First-principles data

- Sr4SSe3 (Pmmm): r2SCAN hole effective mass (harmonic mean over directions) 0.494 mₑ
- CdAlPS (R3m): r2SCAN hole effective mass (harmonic mean over directions) 0.375 mₑ
- NaBeAs (P-6m2): PBEsol hole effective mass (harmonic mean over directions) 0.516 mₑ, shear modulus (VRH average) 29.22 GPa, aggregate Young's modulus Y (VRH) 72.46 GPa, elastic modulus C11 157.9 GPa, elastic modulus C12 37.02 GPa
- NaAsS2 (Cc): PBEsol (remark: doubtful) hole effective mass (harmonic mean over directions) 0.865 mₑ
- RbCa4P2As (P4/mmm): PBEsol hole effective mass (harmonic mean over directions) 0.503 mₑ
- MgCdSnSeS2 (Cm): PBEsol hole effective mass (harmonic mean over directions) 0.476 mₑ, shear modulus (VRH average) 30.84 GPa, aggregate Young's modulus Y (VRH) 80.51 GPa, ω_max(Γ) of the simulation cell 274.8 cm^-1, ΔE_mix vs. P3m1 MgCdSnS3 and P3m1 MgCdSnSe3 5.797 meV per atom, ν_H 0.305
- BaPbTe2 (R-3m): r2SCAN hole effective mass (harmonic mean over directions) 0.418 mₑ, shear modulus (VRH average) 19.81 GPa, aggregate Young's modulus Y (VRH) 50.24 GPa, elastic modulus C11 60.31 GPa, elastic modulus C12 17.94 GPa
- BaAg2SiSeS3 (Cm): r2SCAN hole effective mass (harmonic mean over directions) 0.509 mₑ, ω_max(Γ) of the simulation cell 512.9 cm^-1, ΔE_mix vs. I-42m BaAg2SiSe4 and I-42m BaAg2SiS4 3.893 meV per atom
- NaCuC2 (P4/mmm): mBEEF hole effective mass (harmonic mean over directions) 1.754 mₑ
- La6BiAsO12 (R-3): SCAN+rVV10 (remark: doubtful) hole effective mass (harmonic mean over directions) 4.795 mₑ
- Cs2ZnCl2Br2 (I4/mmm): HSE06 (remark: doubtful) hole effective mass (harmonic mean over directions) 2.774 mₑ
- Si2Te3S (C2): TASK hole effective mass (harmonic mean over directions) 0.880 mₑ
- Sr5MgS6 (C2/m): r2SCAN hole effective mass (harmonic mean over directions) 0.563 mₑ
- Ti2Pt2S6TeSe (Cm): r2SCAN (remark: doubtful: the gap is so narrow that the bands may be inverted) hole effective mass (harmonic mean over directions) 0.682 mₑ
- MgCdO2 (R3m): r2SCAN+D3(BJ) (remark: doubtful) hole effective mass (harmonic mean over directions) 0.821 mₑ
- Cd2Zn2SSe3 (P3m1): PBEsol hole effective mass (harmonic mean over directions) 0.266 mₑ, shear modulus (VRH average) 20.13 GPa, aggregate Young's modulus Y (VRH) 54.29 GPa, elastic modulus C11 85.98 GPa, elastic modulus C12 46.56 GPa